Mg3NiSi3 [C2/m] was studied in DFT (r2SCAN), where its absorptive part of the interband relative permittivity at 3 eV equals 21 and its absorptive part of the interband relative permittivity at 5 eV equals 8.5.
Within DFT (r2SCAN), In5S5Br [Pmn21, no. 31] is found to have an In–S nearest-neighbor distance of 2.55 angstrom and an In–Br nearest-neighbor distance of 2.89 angstrom.
Au6Zn5Ga [Cmmm, no. 65] was studied in DFT (r2SCAN), where its Re ε_r at 633 nm wavelength equals -16 and its ε_2 at 633 nm equals 17.
Within r²SCAN+rVV10, C7H11N3O3 [P-1] is found to have an E_f of -0.36 eV per atom.
Sr3P14 [P21/c, no. 14] was studied in DFT (r2SCAN), where its elastic constant C11 equals 51.0 GPa, its elastic constant C12 equals 17.5 GPa, its elastic constant C13 equals 15.6 GPa, its elastic constant C22 equals 47.1 GPa, its elastic constant C23 equals 16.0 GPa and its elastic constant C33 equals 32.3 GPa.
La4Bi2SbSe [P2/m, no. 10] was studied in r²SCAN+rVV10, where its V/N equals 33.9 A^3/atom.
Within DFT (r2SCAN), Li8SrCd4 [I4/mmm, no. 139] is found to have a ρλ along the worst axis of 17.4 ×10⁻¹⁶ Ω m².
Rb3Cu2F7 [I4/mmm, no. 139] was studied in DFT (r2SCAN), where its net magnetic moment μ equals 0.00 Bohr magnetons per atom.